Calculated properties

At the r2SCAN level, SrCaAl$_{4}$ (F-43m, cubic) shows a volume per atom of 22.4 Å³/atom.
At the r2SCAN level, AlSiO$_{3}$ (P-31m, trigonal) shows a lattice thermal conductivity κ$_{a}$ at 300 K from r2SCAN BTE calculations of 68.68 W/mK, a lattice thermal cond. κ$_{latt}$ ∥ b (T = 300 K, r2SCAN, Boltzmann eq.) of 68.68 W/mK, a lattice contribution to the c-axis thermal conductivity at 300 K from Boltzmann transport theory at the r2SCAN level of 45.72 W/mK, a thermal-conductivity-weighted median phonon mean free path at 300 K from r2SCAN BTE calculations of 140.1 nm, a Tr(κ$_{L}$)/3 of the isotopically pure material at 300 K (BTE, r2SCAN functional) of 61.37 W/mK and a relative weight of four-phonon processes in the scattering of heat-conducting phonons at 300 K (r2SCAN Boltzmann transport) of 1.7 %.